We ran r2SCAN + SOC on Ba2BiBr (R-3m) and found that its hole-band spin splitting is 0.00 meV, its valence-band spin-splitting strength α$_v$ is 0.00 eV Å, its spin splitting of the conduction band is 0.00 meV and its spin-splitting coefficient α for conduction electrons is 0.00 eV Å.

We ran r²SCAN on SrPd$_2$GaAl (P4/nmm) and found that its absorption cross section per unit volume of a small sphere in water from 400 to 700 nm is 37 μm²/μm³ and its absorption cross section per unit volume of a small sphere in water from 700 to 1350 nm is 3.3 μm²/μm³.

When C13H16ClCuN3O3 (P-1) is calculated with r2SCAN+rVV10, the average Bader volume of N is 12.5 Å3, the average Bader volume of H is 5.4 Å3, the average Bader volume of Cu is 10.8 Å3, the average Bader volume of C is 9.4 Å3, the average Bader volume of O is 17.2 Å3 and the average Bader volume of Cl is 30.9 Å3.

We ran r²SCAN on La$_3$RuC$_4$ (C2/m) and found that its formation energy is -0.3 eV atom⁻¹.

We ran r²SCAN on GdMo$_2$SbO$_9$ (C2/c) and found that its average Bader volume of Gd is 14.1 Å3, its average Bader volume of Mo is 11.0 Å3, its average Bader volume of Sb is 22.7 Å3 and its average Bader volume of O is 16.3 Å3.

When Ga2SnBi (P21/m) is calculated with r2SCAN+rVV10, the per-atom electron population of the occupied Sn(5p) states is 2.3, the centroid of the occupied Sn 5p PDOS (E$_F$ = 0) is -3.15 eV, the per-atom electron population of the occupied Bi(6s) states is 1.8, the centroid of the occupied Bi 6s PDOS (E$_F$ = 0) is -10.78 eV, the per-atom electron population of the occupied Bi(6p) states is 3.0 and the centroid of the occupied Bi 6p PDOS (E$_F$ = 0) is -2.81 eV.

We ran r²SCAN on Heusler Ni$_2$VGa and found that its perceptual lightness L* is 79, its CIE a* is 0.00, its CIELAB b* is -6 and its CIELAB chroma C* is 6.

When YNi$_4$Pt (Cmmm) is calculated with r²SCAN, the reflectance (λ = 450 nm) is 58 %, the reflectance (λ = 550 nm) is 60 %, the reflectance (λ = 633 nm) is 62 % and the reflectance (λ = 650 nm) is 63 %.

When YbFe$_2$O$_4$ (C2/m) is calculated with r2SCAN+U, the interband ε$_2$ at 0.5 eV is 0.23, the interband ε$_2$ at 0.75 eV is 0.01, the interband ε$_2$ at 1 eV is 0.51, the interband ε$_2$ at 1.25 eV is 0.11, the interband ε$_2$ at 1.5 eV is 0.45 and the interband ε$_2$ at 2 eV is 1.1.

We ran r²SCAN on Pu$_3$Au$_4$Al$_2$ (C2/m) and found that its formation energy is -0.7 eV atom⁻¹.

When CaCuP (P6$_3$/mmc) is calculated with r²SCAN, the real part of the dielectric function at 633 nm is 27 and the imaginary part of the dielectric function at 633 nm is 7.4.

When CeNi5 (P6/mmm) is calculated with r²SCAN, the plasma frequency ω$_p$ is 3.42 eV, the rms band velocity at the Fermi level is 2.71 ×10⁵ m/s, the product of resistivity and mean free path is 12.9 ×10⁻¹⁶ Ω m², the plasma frequency along the direction where it is lowest is 3.10 eV, the plasma frequency along the direction where it is highest is 3.99 eV and the resistivity scaling figure of merit ρλ for the best axis is 9.37 ×10⁻¹⁶ Ω m².

We ran r²SCAN on Hf$_2$Pd (I4/mmm) and found that its shear modulus is 57.4 GPa, its Young's modulus E is 152 GPa, its Poisson's ratio σ is 0.32, its calculated density is 13.3 g/cm^3, its bulk modulus −V(∂P/∂V) is 142 GPa and its universal anisotropy index (5G_V/G$_R$ + K$_V$/K$_R$ − 6) is 0.92.

We ran r²SCAN on ScTiSi$_2$ (Amm2) and found that its 3d-projected local density of states at the Fermi level per eV per scandium atom is 0.51, its 3d-projected local density of states at the Fermi level per eV per titanium atom is 0.97 and its 3p-projected local density of states at the Fermi level per eV per silicon atom is 0.065.

We ran r²SCAN on BiScO3 (R3c) and found that its bulk modulus K is 84 GPa.

When Tl3Ce3PaSe8 (R-3m) is calculated with r2SCAN+rVV10, the minimum protactinium–selenium bond distance d$_{min}$ is 2.88 Å, the minimum cerium–selenium bond distance d$_{min}$ is 2.97 Å and the minimum thallium–selenium bond distance d$_{min}$ is 3.31 Å.

We ran r2SCAN+U+rVV10 shifted to the HSE06 gap on Pb2MnCl6 (P42/mnm) and found that its n$_{⊥c}$ (λ = 589 nm) is 2.02 and its refractive index n in the crystallographic c direction at λ = 589 nm is 2.06.

We ran r2SCAN+rVV10 on Rb2Ag2ZrSe4 (C222) and found that its formation energy is -1.1 eV atom⁻¹.

We ran r²SCAN on Na$_2$P$_2$S$_6$ (P2$_1$/m) and found that its VB1–VB2 splitting is 0.00 eV.

We ran r²SCAN on MnCu$_4$ (I4/m) and found that its absorption cross section per unit volume of a small sphere in water from 400 to 700 nm is 18 μm²/μm³ and its absorption cross section per unit volume of a small sphere in water from 700 to 1350 nm is 6.4 μm²/μm³.

When BaSrCa$_2$Au (P4/mmm) is calculated with r²SCAN, the saturation magnetic polarisation J$_s$ is 0.013 T and the spin polarization at the Fermi level is 0.0 %.

We ran r²SCAN on Ba3NiZn2 (Pnma) and found that its plasma frequency ω$_p$ is 1.68 eV, its rms band velocity at the Fermi level is 2.11 ×10⁵ m/s, its product of resistivity and mean free path is 39.8 ×10⁻¹⁶ Ω m², its plasma frequency along the direction where it is lowest is 1.31 eV, its plasma frequency along the direction where it is highest is 1.94 eV and its resistivity scaling figure of merit ρλ for the best axis is 31.7 ×10⁻¹⁶ Ω m².

We ran r²SCAN on CaRhTeO$_6$ (P-31c) and found that its tellurium electric field gradient (V$_{zz}$) is 9.62 ×10²¹ V/m², its (V$_{xx}$ − V$_{yy}$)/V$_{zz}$ at the Te site is 0.18, its oxygen electric field gradient (V$_{zz}$) is -12.1 ×10²¹ V/m², its (V$_{xx}$ − V$_{yy}$)/V$_{zz}$ at the O site is 0.66, its magnitude of the O quadrupole coupling constant is 7.49 MHz and its highest-frequency O NQR line is 2.10 MHz.

We ran r2SCAN+rVV10 on CdIn4Sb4S (R3m) and found that its mean Bader charge on cadmium atoms is 0.76 e, its mean Bader charge on indium atoms is 0.57 e, its mean Bader charge on antimony atoms is -0.52 e and its mean Bader charge on sulfur atoms is -0.95 e.